First-principles data

Within r2SCAN, against HSE06's band edges, the Niᵢ defect in hexagonal La₂O₃ [P-3m1, no. 164] is found to have a defect's donor level, below the conduction-band bottom of 1.96 eV, a defect's acceptor level, above the valence-band top of 4.49 eV and a defect's deepest level, from the nearer band edge of 2.54 eV.